{"compound": "monoclinic CoZrBr6", "space_group": "C2/c, No. 15", "method": "r2SCAN+U+rVV10", "EFG Vzz (Co) [×10²¹ V/m²]": 8.09, "EFG asymmetry (Co)": 0.01, "absolute value of the nuclear quadrupole coupling constant of cobalt [MHz]": 82.2, "highest NQR transition frequency for Co [MHz]": 17.6, "EFG Vzz (Zr) [×10²¹ V/m²]": 0.184, "EFG asymmetry (Zr)": 0.58}
{"compound": "orthorhombic Zr2ZnGa3", "space_group": "Fmmm, No. 69", "method": "r²SCAN", "density of states at the Fermi level [per eV per atom]": 0.28}